Task: estimate the HSE06 hybrid DFT result for a Re dopant on a Ga site in GaN (charge +3, spin 1/2, about Cs symmetry, nucleus: N with 1 Re at 1.86 Å and 3 Ga at 2.06 to 2.14 Å, 1.86 Å from the atom with the most spin) (remark: the sign means little, as η is near 1).
Answer: ¹⁴N nuclear quadrupole coupling constant -0.53 MHz and η 0.93

Task: estimate the DD-PBE0 on HSE06 geometries result for Al on Si's site next to Si on N's site in beta-Si3N4 (space group P63/m) (charge +1, spin 1/2, on the N site with 3 Si at a mean 1.73 Å, about C1 symmetry, nucleus: N with 2 Si at 1.68 to 1.71 Å and 1 Al at 1.79 Å, 2.67 Å from the atom with the most spin) (remark: this charge is never the stable one; the sign means little, as η is near 1).
Answer: ¹⁴N nuclear quadrupole coupling constant -1.05 MHz

Task: estimate the r2SCAN on HSE06 geometries result for Ca on Al's site next to Mg on Al's site in wurtzite AlN (space group P63mc) (charge 0, spin 1, about Cs symmetry, nucleus: N with 4 Al at 1.86 to 1.90 Å, 2.79 Å from the atom with the most spin, mean of 2 alike) (remark: the ground state is unsure; the sign means little, as η is near 1).
Answer: ¹⁴N nuclear quadrupole coupling constant -0.19 MHz

Task: estimate the HSE06 hybrid DFT result for Mn on B's site in BN (space group F-43m) (charge +1, spin 1/2, about D2d symmetry, nucleus: N with 3 B at 1.55 to 1.57 Å and 1 Mn at 1.75 Å, 1.75 Å from the atom with the most spin, mean of 4 alike) (remark: the sign means little, as η is near 1).
Answer: ¹⁴N nuclear quadrupole coupling constant -0.21 MHz and η 0.97